Calculated properties

crystal & space group & theory & result \\
\hline
Mn$_4$Pd$_9$O$_{26}$ & Pnnm & r2SCAN+U & crystal density 6.74 g cm⁻³; energy above the convex hull of competing phases 15 meV/atom \\
KBe$_2$H$_5$ & P321 & HSE06 & calculated minimum vertical gap between the valence and conduction bands 6.89 eV \\
BaHgSn & P6$_3$mc & r2SCAN+rVV10 & shear modulus 25 GPa; elastic modulus 62 GPa \\
ordered Hf$_{0.5}$Zr$_{0.5}$Pd & Amm2 & r²SCAN & cell volume per atom 18.7 Å³/atom \\